Calculated properties

With CCSD(T)//ωB97X-D3(BJ), we obtain for the gas-phase dissociative electron attachment e⁻ + SiMe3(NEtMe) → SiMe2(NEtMe)⁻ + CH3 (remark: not checked against measurements) a minimum energy thermochemically required for the reaction at 0 K of 2.94 eV.
Calculations on a nearest-neighbor Be$_\text{Ga}$–Mg$_\text{Ga}$ pair in wurtzite GaN [P6$_3$mc] (total magnetic moment 1 μB for q = -1 and 0 μB for q = -2) with HSE06 (remark: the pair isn't bound at some charges; such barriers missed their lab check, and real ones can be far lower) yield a classical electron-capture energy barrier from the crossing of the configuration-coordinate curves, initial charge -1 of 0.78 eV.
Calculations on NiCp2 adsorbed on bare TiN(100) (non-dissociative adsorption, θ = 0.86 nm⁻²) with rev-vdW-DF2 (remark: partly dissociated, with a bond stretched by over 18%; at best metastable, as a reacted form is lower in r2SCAN+rVV10) yield a length of the shortest adsorbate-to-surface Ni-Ti bond of 2.50 Å.
Calculations on a nearest-neighbor Si$_\text{Ga}$–Si$_\text{Ga}$ pair in zinc-blende GaP (charge +1, C2v symmetry, local vibrational mode: the 4th highest of 6, shared by the defect's Si and Si) with r2SCAN (remark: a nearby empty level may soften the modes too much) yield a harmonic vibrational frequency of 438 cm-1 and a harmonic LVM frequency (²⁸Si → ³⁰Si at both defect Si atoms) of 431 cm-1.
Calculations on 3C-SiC (F-43m) containing 1.8×10²¹ cm⁻³ of substitutional In_C (3.7% of the C sublattice) (periodic dopants in the neutral charge state, lattice vectors of the r2SCAN-relaxed undoped host, spin-orbit effects omitted) with r2SCAN (remark: not checked against measurements) yield a spin splitting at the bottom of the conduction band (E$_{minority}$ − E$_{majority}$) of 0.024 eV.
With rev-vdW-DF2, we obtain for the reaction SiH3Cl* → SiH3* + Cl* on Si-terminated PtSi(011) (axes b < a < c) precovered with 3.8 CH3 per nm² (1.58 nm² of surface per periodic cell) (remark: this method missed its lab check on clean surfaces' barriers) an activation energy from the adsorbed reactant of 0.51 eV, a reverse activation energy relative to the separately adsorbed products of 1.90 eV, an apparent activation barrier, referenced to the gas-phase reactant of 0.16 eV and a transition-state destabilization relative to the clean surface, both energies referenced to the gas (positive = less stable) of 0.04 eV.
Calculations on chlorine-doped c-SrTiO$_3$ (Pm-3m) (Cl on 4.17% of O sites, 2.1×10²¹ Cl atoms per cm³) (periodic dopants in the neutral charge state, lattice vectors of the r2SCAN-relaxed undoped host, spin-orbit effects omitted) with r2SCAN (remark: not checked against measurements; forms that distort the whole host were lower) yield a number of delocalised electrons contributed per dopant of 1.
With HSE06, we obtain for Zn-on-Al substitutional defect near the amorphous Al$_2$O$_3$/amorphous InGa$_3$Zn$_2$O$_8$ heterointerface (at a depth of 5.2 Å in amorphous Al$_2$O$_3$ from interface 1, 6-fold coordinated by O) (remark: one site in one model; this method missed its lab check; includes rebonding) an ε$_{vert}$(0→-1) − E$_{VBM}$(a-InGa$_3$Zn$_2$O$_8$) of 3.09 eV, an E(q = -1, geometry of q = 0) − E(q = -1, relaxed geometry) of 1.70 eV and an offset ΔQ of the potential energy minima in the configuration coordinate diagram, 0/-1 of 7.7 amu^½ Å.
With r2SCAN+rVV10, we obtain for initially clean m-ZrO$_2$(001) after O → 2 Br exchange at 2.8 O/nm² (rearranged structure) (simulation cell with a 1.07 nm² cross-section parallel to the surface) (remark: a rebuilt layer, which a real surface needn't reach; from a provisional projection) a mean Br-Zr ICOHP for added bromine bonded to 2 Zr of -2.82 eV and an ICOBI bond index of the Br–Zr bonds, averaged over added Br with Zr coordination number 2 of 0.49.
Calculations on layered hexagonal GaN alloyed with Ca and Sn (8.33% and 8.33% of the cation sublattice, respectively), flat layers imposed (0 GPa, Ga$_{40}$Ca$_4$Sn$_4$N$_{48}$ quasirandom supercell, single configuration) with HSE06 on r2SCAN+rVV10 geometries (remark: this method missed its lab check) yield a calculated band gap E$_g$ (counting any defect levels) of 2.05 eV.
Calculations on gaseous ZnCl2(NCMe) (name: (acetonitrile)dichlorozinc) with CCSD(T)//ωB97X-D3(BJ) (remark: not checked against measurements) yield a first vertical ionization energy of 10.50 eV, an adiabatic ionisation energy of 9.68 eV, an EA_ad (anion is a loosely bound fragment complex) of 0.88 eV and a VDE of the anion (dissociated into weakly bound fragments) of 2.82 eV.
Calculations on amorphous Si$_2$N$_2$O with one added Rh atom (charge state 0, averaged over cells) with r2SCAN+rVV10 on r2SCAN geometries (remark: not checked against measurements; a learned potential made the glass; the guest binds to a flaw of the glass in some cells; a lower path may be missing) yield an E$_m$ (10 Å, from lowest-energy site) of 2.41 eV.
Calculations on In–P bond cleavage in In(OH)$_2$(H$_2$O)-PH$_2$ (a cluster model of InP) by OH⁻ in aqueous solution (6 additional explicit water molecules, 1 M etchant, hydrolysis) with B3LYP-D4/C-PCM (remark: this method missed its lab check; the metal has fewer neighbors than in many solids, so may react far more easily than its film; the metal may hold too few waters; ωB97M-V's barriers on metals are below measured ones) yield a Gibbs energy change at 25 °C on going from the structure at the foot of the ωB97M-V barrier to the one at its top of 122.7 kJ mol⁻¹.
With r2SCAN+rVV10, we obtain for a Ge atom (bonded to 4 Cl, and to Si of the surface) of intact adsorbed GeCl4 on bare NiSi(010), in the setting Pnma, whose b is the shortest axis (coverage 0.89 per nm²) (remark: the thin slab distorts; the surface is metastable, as it has a lower form; partly dissociated, with a bond stretched by over 18%; at best metastable, as a reacted form is lower) a min. Ge-Cl bond distance of 2.15 Å, a maximum Ge–Cl bond length of 2.55 Å, a bond length between adsorbate Ge and surface Si of 2.51 Å and a perpendicular height above the outermost heavy atom of the adsorbate-free substrate of 2.2 Å.
Calculations on thermal ALD of MoSi$_2$ on the Si-terminated (112) face of MoSi$_2$ in its tetragonal structure (MoF$_6$ pulse then SiH$_3$N(CH$_3$)$_2$ pulse) (doses: 10 Pa for 2 s then 100 Pa for 10 s, with 5 s purges) with a mean-field microkinetic model on optB88-vdW//rev-vdW-DF2 (worse than guessing on published processes) (remark: this model missed its lab check; some by-products' volatility is assumed; saturation is unsure, as dense layers rebuild the surface; self-limited growth, with solid Si3N4 favoured; the amount may depend on the film's assumed reach; not yet steady) yield a net Mo GPC at 300 °C of 4.6 atoms/nm² and a net Si GPC at 300 °C of 9.2 atoms/nm².
With PBE0-D3(BJ)//ωB97X-D3(BJ), we obtain for the gas-phase RhCl3 + SiH2Cl2 ligand-exchange product complex before dissociation into RhHCl2 and SiHCl3 (singlet state) (remark: not checked against measurements; a ground state's spin is unsure) an enthalpy minus the summed enthalpies of the isolated reactants, all at 298 K of -209.9 kJ mol⁻¹.